Calculated properties

Calculations on the reaction Rh(CH3)Cl2* + H* → RhCl2* + CH4* on the Rh(111) surface with rev-vdW-DF2 yield a stretched Rh-C bond length in the TS geometry (bond breaking) of 2.12 angstrom, a carbon-hydrogen distance in the activated complex (bond being formed) of 1.67 angstrom, an imaginary frequency of the transition state (magnitude, rigid slab) of 702 cm⁻¹, a net QTAIM charge on the adsorbate in the transition state of -0.32 e and a ZPE difference between transition state and initial state of 0.03 eV.